compound & symmetry & system & method & result \\
\hline
Sn₂CaS₃ & P3̄m1 & - & PBEsol & harmonic average of the effective mass of holes over crystal directions 0.178 m_e; G_Hill 33.63 GPa; polycrystalline Young's modulus (Hill) 85.31 GPa; C11 101.6 GPa; C12 33.14 GPa \\
VGe₂I₆ & C2/m & - & LDA & magnetic moment per atom 0.33 Bohr magnetons per atom \\
PbBaS₂ & Pm & - & MN15-L & me* 0.33 m_e \\
TaCu₃S₂Te₂ & Cmm2 & +3% uniaxial strain along [010], other dimensions held & PBEsol & εs 8.3 \\